GW (G₀W₀@r2SCAN) predicts that TiMg8Si3O16 [Pm, #6] has a calculated band gap of 8.0 eV.
DFT-PBEsol predicts that FeNi3B4 [Pmm2] has a volume of 8 Å³/atom.
BLYP gives Cd3ZnSeTe3 [R3m, #160] (remark: doubtful: the gap is so narrow that the bands may be inverted) a mean electron effective mass of 0.05 m_e.
hybrid DFT (HSE06) gives Pd3PtY2 [R-3m, #166] (remark: doubtful: it includes the strain energy of another functional's geometry) a formation energy of -1.0 eV/atom.